the gas-phase protolysis GeCl(OH)3 + H2O → Ge(OH)4 + HCl; transition-state theory with Eckart tunneling on r²SCAN-D4//ωB97X-D3(BJ) (remark: the same calculation in ωB97M-V missed its lab check on rates); log₁₀[k_∞(100 °C)/(cm³ molec⁻¹ s⁻¹)]: -19.9; log₁₀[k_∞(200 °C)/(cm³ molec⁻¹ s⁻¹)]: -18.8; log₁₀[k_∞(300 °C)/(cm³ molec⁻¹ s⁻¹)]: -18.1; log₁₀[k_∞(400 °C)/(cm³ molec⁻¹ s⁻¹)]: -17.6
gas-phase Ir(1,5-cod)Cp + N₂H₄ ⟶ Ir(NH₂NH)(1,5-cod) + CpH, cod: 1,5-cyclooctadiene; transition-state theory with Eckart tunneling on r²SCAN-D4//ωB97X-D3(BJ) (remark: the same calculation in ωB97M-V missed its lab check on rates); log₁₀[k_∞(100 °C)/(cm³ molec⁻¹ s⁻¹)]: -27.9; log₁₀[k_∞(200 °C)/(cm³ molec⁻¹ s⁻¹)]: -25.1; log₁₀[k_∞(300 °C)/(cm³ molec⁻¹ s⁻¹)]: -23.3; log₁₀[k_∞(400 °C)/(cm³ molec⁻¹ s⁻¹)]: -22.0
abstraction reaction SiH₃N(CH₃)₂ + CF₃ → SiH₃N(CH₂)(CH₃) + CHF₃ in the gas phase; transition-state theory with Eckart tunneling on PBE0-D3(BJ)//ωB97X-D3(BJ); log₁₀[k_∞(100 °C)/(cm³ molec⁻¹ s⁻¹)]: -14.5; log₁₀[k_∞(200 °C)/(cm³ molec⁻¹ s⁻¹)]: -14.3; log₁₀[k_∞(300 °C)/(cm³ molec⁻¹ s⁻¹)]: -14.2; log₁₀[k_∞(400 °C)/(cm³ molec⁻¹ s⁻¹)]: -14.1
gas-phase abstraction process Al(CH₃CH(CH₃)O)(CH₃)₂ + CF₃ → Al(CH₃C(CH₃)O)(CH₃)₂ + CHF₃; transition-state theory with Eckart tunneling on ωB97M-V//ωB97X-D3(BJ); log₁₀[k_∞(100 °C)/(cm³ molec⁻¹ s⁻¹)]: -16.1; log₁₀[k_∞(200 °C)/(cm³ molec⁻¹ s⁻¹)]: -15.9; log₁₀[k_∞(300 °C)/(cm³ molec⁻¹ s⁻¹)]: -15.7; log₁₀[k_∞(400 °C)/(cm³ molec⁻¹ s⁻¹)]: -15.5
gas-phase oxidative addition Rh(MeCp) + CH3OH → RhH(CH3O)(MeCp); transition-state theory with Eckart tunneling on PBE0-D3(BJ)//ωB97X-D3(BJ) (remark: the same calculation in ωB97M-V missed its lab check on rates; needs a change of spin, so may be far slower; another path, which needs no crossing of spins, may set the rate; may be far slower at low pressure); log10 of the HPL rate coefficient (cm³ molecule⁻¹ s⁻¹) on the singlet PES at 100 °C: -15.7; log10 of the HPL rate coefficient (cm³ molecule⁻¹ s⁻¹) on the singlet PES at 200 °C: -15.7; log10 of the HPL rate coefficient (cm³ molecule⁻¹ s⁻¹) on the singlet PES at 300 °C: -15.6; log10 of the HPL rate coefficient (cm³ molecule⁻¹ s⁻¹) on the singlet PES at 400 °C: -15.5
protonolysis reaction TaBr₃Cl₂(g) + HCl(g) → TaBr₂Cl₃(g) + HBr(g); transition-state theory with Eckart tunneling on PBE0-D3(BJ)//ωB97X-D3(BJ) (remark: the same calculation in ωB97M-V missed its lab check on rates); log₁₀[k_∞(100 °C)/(cm³ molec⁻¹ s⁻¹)]: -14.5; log₁₀[k_∞(200 °C)/(cm³ molec⁻¹ s⁻¹)]: -14.2; log₁₀[k_∞(300 °C)/(cm³ molec⁻¹ s⁻¹)]: -13.9; log₁₀[k_∞(400 °C)/(cm³ molec⁻¹ s⁻¹)]: -13.7
protonolysis reaction PtF₆(g) + HCl(g) → PtClF₅(g) + HF(g); transition-state theory with Eckart tunneling on r²SCAN-D4//ωB97X-D3(BJ) (remark: the same calculation in ωB97M-V missed its lab check on rates; overstated, as the saddle lies below the reactants; strong spin-orbit coupling is left out); log₁₀[k_∞(100 °C)/(cm³ molec⁻¹ s⁻¹)]: -17.4; log₁₀[k_∞(200 °C)/(cm³ molec⁻¹ s⁻¹)]: -16.0; log₁₀[k_∞(300 °C)/(cm³ molec⁻¹ s⁻¹)]: -15.0; log₁₀[k_∞(400 °C)/(cm³ molec⁻¹ s⁻¹)]: -14.4
the gas-phase abstraction Sb(N(CH3)2)3 + O → Sb(CH3NCH2)(N(CH3)2)2 + OH; transition-state theory with Eckart tunneling on r²SCAN-D4//ωB97X-D3(BJ) (remark: in ωB97M-V at 300 °C it's limited by collisions, so only an upper bound; overstated, as the saddle lies below the reactants; the pair may be trapped as a complex); log₁₀[k_∞(100 °C)/(cm³ molec⁻¹ s⁻¹)]: -9.2; log₁₀[k_∞(200 °C)/(cm³ molec⁻¹ s⁻¹)]: -9.2; log₁₀[k_∞(300 °C)/(cm³ molec⁻¹ s⁻¹)]: -9.2; log₁₀[k_∞(400 °C)/(cm³ molec⁻¹ s⁻¹)]: -9.1